{"compound": "aqueous conversion of [Hf(C4H3O6)(H2O)5]⁺ (dodecahedral, singlet, ligand bound by 1 alcohol O and 2 carboxyl O, protonated at alcohol O) to [Hf(C4H4O6)(OH)(H2O)4]⁺ (pentagonal bipyramidal, singlet, ligand bound by 1 alcohol O and 1 carboxyl O, protonated at alcohol O and carboxyl O)", "system": "balanced by liquid water; ligand, in any protonation state: L-tartrate", "method": "PBE0-D3(BJ)/SMD//B3LYP-D4 with no outer waters", "remark": "not checked against measurements", "standard Gibbs energy change at 25 °C [kJ/mol]": -1.0}
{"compound": "the aqueous conversion of [Ir(C3H2O4)(H2O)4]⁺ (octahedral, singlet, ligand bound by 2 carboxyl O) to [Ir(C3H3O4)(OH)(H2O)4]⁺ (octahedral, singlet, ligand bound by 1 carboxyl O, protonated at carboxyl O)", "system": "balanced by liquid water; ligand, in any protonation state: malonate", "method": "ωB97M-V/SMD//B3LYP-D4 with no outer waters", "remark": "not checked against measurements", "standard Gibbs energy change at 25 °C [kJ/mol]": 32.2}